Computed values

| compound | symmetry | system | measured | functional | remark | specific surface energy [J m⁻²] |
|---|---|---|---|---|---|---|
| AlIn2P2As | P3m1 | (11-20) face, slab thickness = 4.2 Å | - | DFT (PBE) | - | 0.4 |
| Au-Cu compound AuCu5 | P2/m | (001) face, slab thickness = 19.3 Å | - | DFT (PBE) | - | 1.4 |
| Th2S3-type titanium sesquioxide | Pnma | (001) face, slab thickness = 16.4 Å | - | AM05 | doubtful: it includes the strain energy of another functional's geometry | 2.0 |
| ordered Sn0.5Ge0.5S0.5Te0.5 | R3m | (11-20) face, slab thickness = 4.2 Å | - | PET-MAD-S 1.6 (machine-learned potential) | - | 0.2 |
| YTiGe | P4/nmm | (100) surface, 4.0 Å film | - | DFT (PBEsol) | - | 1.6 |
| indium aluminum phosphide InAl2P3 | P3m1 | (11-20) face, slab thickness = 8.0 Å | - | DFT (PBE) | - | 0.7 |
| SrCrO4 (strontium chromate(VI)) | P21/c | (001) face, slab thickness = 6.9 Å | - | PET-MAD-S 1.6 (machine-learned potential) | - | 0.4 |
| ilmenite-type magnesium metagermanate | R-3 | (11-20) face, slab thickness = 4.9 Å | - | DFT (PBE) | doubtful: it includes the strain energy of another functional's geometry | 1.1 |
| Ni3Sn3Bi | Cm | (010) surface, 6.1 Å film | - | MACE-MPA-0 (machine-learned potential) | - | 0.9 |
| chalcopyrite BeSiAs2 | - | (110) face, slab thickness = 3.8 Å | - | MACE-MPA-0 (machine-learned potential) | - | 0.8 |
| bcc elemental iron | - | (111) face, slab thickness = 7.2 Å | Fe (Im-3m): mean surface energy 1.95 J/m² | DFT (PBEsol) | - | 3.2 |
| wurtzite silver(I) bromide | P63mc | (11-20) face, slab thickness = 4.4 Å | - | DFT (PBEsol) | - | 0.1 |
| ordered Mg0.5CdZn0.5SO | Amm2 | (110) face, slab thickness = 3.5 Å | - | r2SCAN meta-GGA | doubtful: it includes the strain energy of another functional's geometry | 0.6 |
| Zr2InC MAX phase | P63/mmc | (10-10) surface, 8.7 Å film | - | SevenNet-l3i5 (machine-learned potential) | - | 1.5 |
| MnP-type rhodium monogermanide | - | (001) face, slab thickness = 6.5 Å | - | DFT (PBE) | - | 1.4 |
| ordered Hg0.5Zn0.5Se | P3m1 | (11-20) face, slab thickness = 4.1 Å | - | RPBE | doubtful: it includes the strain energy of another functional's geometry | 0.1 |